compound & case & functional & remark & O 1s binding energy (referenced to the vacuum level of the adsorbate-free surface, calibrated to one measured line) [eV] & E$_B$(O 1s) − E$_B$(substrate O 1s) [eV] & ΔBE_initial(O 1s) vs. substrate peak [eV] & final-state (screening) contribution to the O 1s binding energy shift from the substrate line [eV] \\
\hline
amorphous InGaZnO$_4$ surface at a coverage of 6.9 OH per nm² & surface O atom (bonded to Ga and In, and to Al of the adsorbate; 1.2 Å below the adsorbate-free surface's top heavy atom) beside the adsorbed product of the step O-H* + O-AlEt2* → (O)2AlEt* + C2H6 (earlier: AlEt3 monomer binds at O-H and loses Et as C2H6), surface coverage 0.86 nm⁻² & r2SCAN ΔSCF on r2SCAN+rVV10 geometries & its lab check passed, but had no case like this; one small patch, and a learned potential made the glass; the surface is metastable, as it has a lower form; the product may have lower forms & 535.27 & 0.72 & 0.13 & 0.59 \\